Within PBEsol, Sc₂Ir₁₁AuIn₂ (space group #139) is found to have a density of 17.96 g/cm³, a mean distance to the nearest neighbour of 2.769 Å, a lattice constant a of 5.551 Å, a lattice constant c of 15.79 Å and a mean distance from the Ir site to its 12 nearest neighbours of 2.781 Å.

Within PBEsol, CaGeAs₂ (space group #122) is found to have a density of 4.372 g/cm³, a mean distance to the nearest neighbour of 2.546 Å, a lattice constant a of 6.936 Å, a lattice constant c of 8.292 Å and a mean distance from the Ca site to its 4 nearest neighbours of 2.953 Å.

Ba₂ZrPbO₆ (space group #123) was studied in PBEsol, where its density equals 7.359 g/cm³, its mean distance to the nearest neighbour equals 2.271 Å, its lattice constant a equals 4.233 Å, its lattice constant c equals 8.424 Å and its mean distance from the Pb site to its 6 nearest neighbours equals 2.129 Å.

Within r²SCAN, SrZnSn (space group P-6m2) is found to have a density of 5.259 g/cm³, a mean distance to the nearest neighbour of 2.934 Å, a lattice constant a of 4.544 Å, a lattice constant c of 4.799 Å and a mean distance from the Zn site to its 3 nearest neighbours of 2.623 Å.

Within HSE06, MgPbMn₂Te₄ (space group #160) (remark: not the ground state) is found to have a density of 4.870 g/cm³, a mean distance to the nearest neighbour of 2.827 Å, a lattice constant a of 4.591 Å, a lattice constant c of 47.72 Å and a mean distance from the Pb site to its 4 nearest neighbours of 3.140 Å.

Within PBEsol, LuAlH₆ (space group #166) is found to have a density of 5.537 g/cm³, a mean distance to the nearest neighbour of 1.777 Å, a lattice constant a of 6.078 Å, a lattice constant c of 5.849 Å and a mean distance from the Lu site to its 12 nearest neighbours of 2.221 Å.

ordered Sr₀.₅Ca₀.₅Pt₃Al₂ (space group #191) was studied in r²SCAN, where its density equals 10.85 g/cm³, its mean distance to the nearest neighbour equals 2.656 Å, its lattice constant a equals 5.648 Å, its lattice constant c equals 7.789 Å and its mean distance from the Al site to its 6 nearest neighbours equals 2.540 Å.

Within r²SCAN, Hf₆MnAs₂ (space group #189) is found to have a density of 12.46 g/cm³, a mean distance to the nearest neighbour of 2.727 Å, a lattice constant a of 7.381 Å, a lattice constant c of 3.602 Å and a mean distance from the Hf site to its first shell of neighbours of 3.026 Å.

Within HSE06, CaZrO₃ (calcium zirconate) (space group #167) is found to have a density of 4.535 g/cm³, a mean distance to the nearest neighbour of 2.132 Å, a lattice constant a of 5.699 Å, a lattice constant c of 14.01 Å and a mean distance from the Ca site to its 3 nearest neighbours of 2.309 Å. Experimentally, CaZrO3 (perovskite type, Pnma) has a density of 4.621 g/cm³ (X-ray cell volume).

Mg₂Lu₂Pt₃ (space group #166) was studied in r²SCAN, where its density equals 11.72 g/cm³, its mean distance to the nearest neighbour equals 2.711 Å, its lattice constant a equals 4.722 Å, its lattice constant c equals 21.66 Å and its mean distance from the Lu site to its 13 nearest neighbours equals 3.097 Å.

Within r²SCAN, Al₃P₂As (space group #71) is found to have a density of 3.603 g/cm³, a mean distance to the nearest neighbour of 2.509 Å, a lattice constant a of 3.592 Å, a lattice constant b of 5.119 Å, a lattice constant c of 10.92 Å and a mean distance from the Al site to its 6 nearest neighbours of 2.559 Å.

Within PBEsol, PbGe2Se3 (space group P21/m) is found to have a density of 6.855 g/cm³, a mean distance to the nearest neighbour of 2.760 Å, a lattice constant a of 6.888 Å, a lattice constant b of 3.980 Å, a lattice constant c of 10.66 Å and a β of the conventional cell of 102.3 °.

Y₂S₃ (yttrium sulfide) (space group #206) was studied in r²SCAN, where its density equals 3.551 g/cm³, its mean distance to the nearest neighbour equals 2.734 Å, its lattice constant a equals 12.70 Å and its mean distance from the S site to its 4 nearest neighbours equals 2.743 Å. In the lab, Y2S3 (δ, P21/m) shows a density of 3.87 g/cm³.

Within r²SCAN, Ba2Ni4Sn3Bi (space group P-4m2) is found to have a density of 7.893 g/cm³, a mean distance to the nearest neighbour of 2.805 Å, a lattice constant a of 4.643 Å, a lattice constant c of 10.48 Å and a mean distance from the Ni site to its first shell of neighbours of 2.653 Å.

IrCo₂CuAl₄ (space group #166) was studied in r²SCAN, where its density equals 8.140 g/cm³, its mean distance to the nearest neighbour equals 2.505 Å, its lattice constant a equals 4.110 Å, its lattice constant c equals 20.15 Å and its mean distance from the Ir site to its 8 nearest neighbours equals 2.529 Å.

Within PBEsol, wurtzite magnesium oxide (space group #186) is found to have a density of 2.828 g/cm³, a mean distance to the nearest neighbour of 1.974 Å, a lattice constant a of 3.301 Å, a lattice constant c of 5.016 Å and a mean distance from the Mg site to its 4 nearest neighbours of 1.979 Å. In the lab, MgO (Fm-3m) shows a density of 3.579 g/cm³ (single crystal, 298 K).

Within r²SCAN, W2Zr3N5 (space group P-6m2) is found to have a density of 10.38 g/cm³, a mean distance to the nearest neighbour of 2.214 Å, a lattice constant a of 2.981 Å, a lattice constant c of 14.79 Å and a mean distance from the Zr site to its 6 nearest neighbours of 2.347 Å.

Within PBEsol, CuNiO2 (space group C2/m) is found to have a density of 6.331 g/cm³, a mean distance to the nearest neighbour of 1.845 Å, a lattice constant a of 4.958 Å, a lattice constant b of 2.906 Å, a lattice constant c of 5.858 Å and a β of the conventional cell of 106.6 °.

Within r²SCAN, TaCu2 (space group Fd-3m) (+0.8% biaxial strain in the (110) plane) is found to have a density of 12.53 g/cm³, a mean distance to the nearest neighbour of 2.560 Å, a shortest distance from Cu to its first shell of neighbours of 2.407 Å, a longest distance from Cu to its first shell of neighbours of 2.448 Å and a strain normal to the (110) plane of -0.875 %.

ordered Sb₀.₅P₀.₅As₂Ga₂ (space group #160) was studied in r²SCAN, where its density equals 5.007 g/cm³, its mean distance to the nearest neighbour equals 2.459 Å, its lattice constant a equals 3.956 Å, its lattice constant c equals 53.69 Å and its mean distance from the Sb site to its 4 nearest neighbours equals 2.862 Å.

Within PBEsol, Na₂FeRuSe₆ (space group #148) is found to have a density of 5.663 g/cm³, a mean distance to the nearest neighbour of 2.491 Å, a lattice constant a of 6.952 Å, a lattice constant c of 14.22 Å and a mean distance from the Se site to its 2 nearest neighbours of 2.448 Å.

Within r²SCAN, VPd₂Au (space group #166) is found to have a density of 12.62 g/cm³, a mean distance to the nearest neighbour of 2.663 Å, a lattice constant a of 2.780 Å, a lattice constant c of 27.16 Å and a shortest distance from Au to another atom of 2.780 Å.

Zr₂NbFe₂ (space group #71) was studied in PBEsol, where its density equals 7.811 g/cm³, its mean distance to the nearest neighbour equals 2.507 Å, its lattice constant a equals 3.715 Å, its lattice constant b equals 5.298 Å, its lattice constant c equals 8.362 Å and its mean distance from the Fe site to its 3 nearest neighbours equals 2.359 Å.

Al7PBi2Sb4 (space group R3m) was studied in r²SCAN, where its density equals 4.623 g/cm³, its mean distance to the nearest neighbour equals 2.624 Å, its lattice constant a equals 4.337 Å, its lattice constant c equals 74.41 Å and its mean distance from the Bi site to its 4 nearest neighbours equals 2.706 Å.

Within r²SCAN, PbGa2 (space group I4/mmm) is found to have a density of 8.379 g/cm³, a mean distance to the nearest neighbour of 2.950 Å and a mean distance from the Pb site to its 12 nearest neighbours of 3.352 Å.

Within r²SCAN, Hf₂MnCdC (space group #123) (remark: doubtful: a missing or small moment may come from starting with too little spin, or none) is found to have a density of 11.38 g/cm³, a mean distance to the nearest neighbour of 2.253 Å, a lattice constant a of 4.584 Å, a lattice constant c of 3.726 Å and a mean distance from the Hf site to its 2 nearest neighbours of 2.292 Å.

NiAuPd₃In (space group #187) was studied in r²SCAN, where its density equals 12.18 g/cm³, its mean distance to the nearest neighbour equals 2.620 Å, its lattice constant a equals 4.493 Å, its lattice constant c equals 5.381 Å and its mean distance from the Pd site to its first shell of neighbours equals 2.862 Å.

GaSc2InN4 (space group P2/m) was studied in PBEsol, where its density equals 6.161 g/cm³, its mean distance to the nearest neighbour equals 2.211 Å, its lattice constant a equals 5.379 Å, its lattice constant b equals 3.190 Å, its lattice constant c equals 5.518 Å and its β of the conventional cell equals 109.8 °.

Within HSE06, BaYLiS₃ (space group #11) is found to have a density of 3.703 g/cm³, a mean distance to the nearest neighbour of 2.636 Å, a lattice constant a of 8.525 Å, a lattice constant b of 4.061 Å, a lattice constant c of 8.833 Å and a β of the conventional cell of 105.0 °.

TiRhP (space group #62) was studied in r²SCAN, where its density equals 7.359 g/cm³, its mean distance to the nearest neighbour equals 2.412 Å, its lattice constant a equals 6.233 Å, its lattice constant b equals 3.675 Å, its lattice constant c equals 7.162 Å and its mean distance from the Ti site to its 15 nearest neighbours equals 2.877 Å.

Within PBEsol, ordered KAlSe₁.₅S₀.₅ (space group #6) is found to have a density of 2.650 g/cm³, a mean distance to the nearest neighbour of 2.565 Å, a lattice constant a of 6.782 Å, a lattice constant b of 5.943 Å, a lattice constant c of 7.071 Å and a β of the conventional cell of 118.1 °.

KZnCoH₆ (space group #149) (pressurized to 15 GPa) was studied in PBEsol, where its density equals 4.169 g/cm³, its mean distance to the nearest neighbour equals 1.648 Å, its shortest distance from K to its first shell of neighbours equals 2.395 Å, its longest distance from K to its first shell of neighbours equals 2.395 Å and its change in volume equals -28.38 %.